CoCu$_{5}$Pt (space group Cm) was studied in DFT-PBEsol, where its shortest distance between two atoms equals 2.477 Å. Cu$_{2}$Pd$_{5}$ (space group C2/m) was studied in DFT-PBE, where its shortest distance between two atoms equals 2.648 Å. FeNi$_{4}$ (space group C2/m) was studied in DFT-PBE, where its shortest distance between two atoms equals 2.489 Å. Within DFT-PBEsol, As$_{2}$GaIn$_{3}$P$_{2}$ (space group Cm) is found to have a shortest distance between two atoms of 2.377 Å. Pb$_{6}$S$_{5}$Se (space group C2/m) was studied in DFT-PBE, where its shortest distance between two atoms equals 2.980 Å. iridium ditelluride (space group C2/m) was studied in DFT-PBEsol, where its shortest distance between two atoms equals 2.596 Å. Within DFT-PBEsol, lithium zinc orthogermanate (space group C2/m) is found to have a shortest distance between two atoms of 1.888 Å. Within DFT-PBEsol, Sb4S3Te3 (space group Cm) is found to have a shortest distance between two atoms of 2.572 Å.